Calculated properties

WMoSe4 in Pmma, two-dimensional (2D) nanosheet, 4-layer by PBE+D3(BJ) => E_vac − E_CBM 4.0 eV
Ga4AsP3 in P-43m by TASK => calculated band gap Eg 2.2 eV; vs experiment: GaP0.75As0.25 (alloy, F-43m): band gap = 2.12 eV (300 K, indirect, single-crystal epitaxial film, optical measurement)
PbSnTe2(110) slab in P4/mmm, slab thickness = 16.2 Å by RPBE => E_vac − E_CBM 3.7 eV
Cd3Se2S in Imm2 by PET-MAD-S 1.6 (machine-learned potential) => V/N 28 Å³/atom